{"compound": "Mg2HfTe4", "space_group": "Cmmm", "system": "silver at an interstitial site (Ag_i)", "method": "r2SCAN+rVV10", "volume that one added Ag atom takes up [Å³]": 19.1, "change of the cell's net moment with one Ag atom added [μB]": 0.00}
{"compound": "TiO(CO3)", "space_group": "P212121", "method": "r2SCAN meta-GGA", "formation energy [eV per atom]": -2.30}
{"compound": "Au2MoO4", "space_group": "I41/amd", "method": "HSE06 hybrid DFT", "volume [Å³ per atom]": 23.3}
{"compound": "CuZnBeSi4BN8", "space_group": "Pmn21", "method": "HSE06 hybrid DFT", "net magnetic moment [μB per atom]": 0.00}
{"compound": "α-zinc sulphate", "method": "DD-r2SCANH with spin-orbit coupling", "excess of the least direct gap over the band gap by DD-r2SCANH [eV]": 0.09}
{"compound": "Li2PdAu", "space_group": "Fm-3m", "method": "r2SCAN meta-GGA", "formation energy [eV per atom]": -0.49}
{"compound": "PtTiS4", "space_group": "P-3m1", "system": "(10-14) facet", "method": "r2SCAN+rVV10", "surface energy [J/m²]": 0.76}
{"compound": "Eu4WO7", "space_group": "P2_1", "method": "HSE06 hybrid DFT", "formation energy [eV per atom]": -2.72}
{"compound": "KCa4P2I3", "space_group": "R-3m", "method": "r2SCAN meta-GGA", "density [g/cm³]": 3.35, "energy above competing phases [meV/atom]": 22, "cohesive energy [eV/atom]": 3.61}
{"compound": "Ba8Hf3Ta4O24", "space_group": "I4/mmm", "system": "(100) facet", "method": "r2SCAN meta-GGA", "surface energy [J/m²]": 1.28}
{"compound": "NaCu3Pd4O12", "space_group": "Im-3", "method": "r2SCAN meta-GGA", "net magnetic moment [μB per atom]": 0.00}
{"compound": "K5AgO2S", "space_group": "P4/mmm", "method": "r2SCAN+rVV10", "net magnetic moment [μB per atom]": 0.00}